Calculated properties

| Crystal | Symmetry | System | Method | Remark | Result |
|---|---|---|---|---|---|
| baddeleyite-type hafnia | - | oxygen–hafnium divacancy (V_{O}–V_{Hf}) | PBE0 | the host may rearrange around v_Hf–v_O(+1); the host may rearrange around v_Hf(-1) | binding energy (positive if they attract) (v_Hf(-1) + v_O(+2) → v_Hf–v_O(+1)) 1.95 eV |
| zinc-blende SiGe | F-43m | vacancy of Si next to interstitial O, an ordered alloy | HSE06 | v_Si–O_i(-1) can rearrange into a lower defect | binding energy (positive if they attract) (Fermi level at mid-gap) 1.06 eV |
| boron nitride | F-43m | vacancy–C defect pair (V_{N}–C_{N}) | HSE06 | C_N–v_N can rearrange into a lower defect; v_N can rearrange into a lower defect | binding energy (positive if they attract) (Fermi level at the valence band's top) 1.09 eV; binding energy (positive if they attract) (Fermi level at mid-gap) 0.95 eV; binding energy (positive if they attract) (Fermi level at the conduction band's bottom) -0.30 eV; binding energy (positive if they attract) (between neutral defects) 4.60 eV |
| zinc-blende GaAs | F-43m | Sn on Ga's site next to Te on As's site | r2SCAN | - | binding energy (positive if they attract) (Sn_Ga(+1) + Te_As(+1) → Sn_Ga–Te_As(+2)) -0.47 eV |
| diamond cubic Si | Fd-3m | C on Si's site next to a vacancy of Si | HSE06 | the host may rearrange around v_Si(-2) | binding energy (positive if they attract) (Fermi level at the conduction band's bottom) 0.46 eV |
| m-zirconium dioxide | - | Sc–Al defect pair (Sc_{Zr}–Al_{Zr}) | PBE0 | the host may rearrange around Al_Zr–Sc_Zr(0) | binding energy (positive if they attract) (Al_Zr(0) + Sc_Zr(0) → Al_Zr–Sc_Zr(0)) 1.12 eV |
| β-gallium(III) oxide | C2/m | Si–Hf defect pair (Si_{Ga}–Hf_{Ga}) | PBE0 | - | binding energy (positive if they attract) (Hf_Ga(+1) + Si_Ga(+1) → Hf_Ga–Si_Ga(+2)) -0.22 eV |
| ordered Hf0.5Zr0.5O2 | Pc | Y–La defect pair (Y_{Zr}–La_{Hf}), chemically ordered alloy | PBE0 | - | binding energy (positive if they attract) (La_Hf(-1) + Y_Zr(-1) → La_Hf–Y_Zr(-2)) -0.09 eV |
| hafnon (hafnium orthosilicate) | - | vacancy–Y defect pair (V_{O}–Y_{Hf}) | HSE06 | - | binding energy (positive if they attract) (Y_Hf(-1) + v_O(+2) → Y_Hf–v_O(+1)) 0.98 eV; binding energy (positive if they attract) (Y_Hf(-1) + v_O(0) → Y_Hf–v_O(-1)) 0.34 eV; binding energy (positive if they attract) (Y_Hf(-1) + v_O(-1) → Y_Hf–v_O(-2)) -0.18 eV; binding energy (positive if they attract) (Y_Hf(-1) + v_O(-2) → Y_Hf–v_O(-3)) -0.98 eV |
| gallium(III) nitride | - | Be–Al defect pair (Be_{Ga}–Al_{Ga}) | r2SCAN | - | binding energy (positive if they attract) (Al_Ga(0) + Be_Ga(0) → Al_Ga–Be_Ga(0)) 0.02 eV; binding energy (positive if they attract) (Al_Ga(0) + Be_Ga(-1) → Al_Ga–Be_Ga(-1)) -0.02 eV |
| α-aluminum oxide | R-3c | vacancy–Si defect pair (V_{Al}–Si_{Al}) | PBE0 | Si_Al–v_Al(+3) can rearrange into a lower defect; the host may rearrange around Si_Al–v_Al(+3); Si_Al–v_Al can rearrange into a lower defect; v_Al(+2) can rearrange into a lower defect; the host may rearrange around v_Al(+2); v_Al can rearrange into a lower defect | binding energy (positive if they attract) (Si_Al(+1) + v_Al(+2) → Si_Al–v_Al(+3)) -0.42 eV |
| IGZO | P2/m | vacancy–W defect pair (V_{Ga}–W_{In}), chemically ordered alloy | HSE06 | W_In–v_Ga(0) can rearrange into a lower defect; W_In–v_Ga can rearrange into a lower defect; W_In(+3) may not be converged; the host may rearrange around v_Ga(0); v_Ga can rearrange into a lower defect | binding energy (positive if they attract) (Fermi level at mid-gap) 2.65 eV |
| hexagonal La2O3 | P-3m1 | Y on La's site next to a vacancy of La | PBE0 | the host may rearrange around Y_La–v_La(-1); the host may rearrange around v_La(-1) | binding energy (positive if they attract) (Y_La(0) + v_La(-1) → Y_La–v_La(-1)) 0.40 eV |
| alpha-quartz silicon dioxide | - | Cu–B defect pair (Cu_{i}–B_{Si}) | HSE06 | - | binding energy (positive if they attract) (B_Si(0) + Cu_i(+1) → B_Si–Cu_i(+1)) 2.36 eV; binding energy (positive if they attract) (B_Si(-1) + Cu_i(+1) → B_Si–Cu_i(0)) 1.56 eV |
| 4H-silicon carbide | P6_3mc | vacancy–Mg defect pair (V_{Si}–Mg_{Si}) | HSE06 | Mg_Si–v_Si can rearrange into a lower defect; v_Si can rearrange into a lower defect | binding energy (positive if they attract) (Mg_Si(+1) + v_Si(0) → Mg_Si–v_Si(+1)) 1.21 eV |
| cubic yttria | Ia-3 | Si–N defect pair (Si_{Y}–N_{O}) | HSE06 | N_O–Si_Y(+5) has rearranged away from the named sites; N_O–Si_Y(+5) may not be converged | binding energy (positive if they attract) (N_O(+4) + Si_Y(+1) → N_O–Si_Y(+5)) 0.98 eV |
| aluminum nitride | - | Be–B defect pair (Be_{Al}–B_{Al}) | HSE06 | the host may rearrange around B_Al–Be_Al(+1) | binding energy (positive if they attract) (Fermi level at the valence band's top) 0.22 eV |
| germanium | - | C–Bi defect pair (C_{Ge}–Bi_{Ge}) | HSE06 | - | binding energy (positive if they attract) (Bi_Ge(+1) + C_Ge(0) → Bi_Ge–C_Ge(+1)) 0.04 eV; binding energy (positive if they attract) (Bi_Ge(+1) + C_Ge(0) + e⁻ → Bi_Ge–C_Ge(0)) 0.34 eV; binding energy (positive if they attract) (Bi_Ge(+1) + C_Ge(0) + 2 e⁻ → Bi_Ge–C_Ge(-1)) 0.44 eV |
| carbon | Fd-3m | Be–vacancy pair (V_{C}–Be_{C}) | HSE06 | Be_C–v_C(-3) may not be converged | binding energy (positive if they attract) (Fermi level at the conduction band's bottom) 0.68 eV |
| zinc telluride | - | H–P defect pair (H_{i}–P_{Te}) | r2SCAN | - | binding energy (positive if they attract) (P_Te(-1) + H_i(+1) → P_Te–H_i(0)) 1.26 eV; binding energy (positive if they attract) (P_Te(-1) + H_i(-1) → P_Te–H_i(-2)) -0.26 eV |
| bixbyite indium(III) oxide | - | vacancy–Zn defect pair (V_{In}–Zn_{In}) | r2SCAN | Zn_In–v_In(-4) may not be converged | binding energy (positive if they attract) (Zn_In(-1) + v_In(-3) → Zn_In–v_In(-4)) -0.96 eV |
| zinc(II) oxide | - | S–Mg defect pair (S_{O}–Mg_{Zn}) | r2SCAN | - | binding energy (positive if they attract) (Mg_Zn(0) + S_O(0) → Mg_Zn–S_O(0)) -0.32 eV |
| Si2N2O | Cmc21 | O on N's site next to a vacancy of Si | HSE06 | O_N–v_Si can rearrange into a lower defect; a lower state of v_Si(+1) may be missing; v_Si can rearrange into a lower defect | binding energy (positive if they attract) (Fermi level at the valence band's top) 0.51 eV |
| gallium(III) phosphide | - | vacancy–O defect pair (V_{P}–O_{P}) | HSE06 | the host may rearrange around O_P–v_P(0); O_P–v_P can rearrange into a lower defect; v_P can rearrange into a lower defect | binding energy (positive if they attract) (O_P(+1) + v_P(-1) → O_P–v_P(0)) 1.19 eV |
| β-silicon nitride | P6_3/m | O–O defect pair (O_{i}–O_{i}) | HSE06 | O_i–O_i can rearrange into a lower defect | binding energy (positive if they attract) (O_i(0) + O_i(0) → O_i–O_i(0)) 1.26 eV; binding energy (positive if they attract) (O_i(-1) + O_i(0) → O_i–O_i(-1)) 1.83 eV |
| alpha-calcium fluoride | - | calcium divacancy (V_{Ca}–V_{Ca}) | r2SCAN | v_Ca–v_Ca(-4) may not be converged | binding energy (positive if they attract) (v_Ca(-2) + v_Ca(-2) → v_Ca–v_Ca(-4)) -2.19 eV |